Computed values

* Ti6Nb2CN7 in R-3m, #166, spin-orbit: if heavy: linear response in r2SCAN electron-phonon interaction constant λ 0.97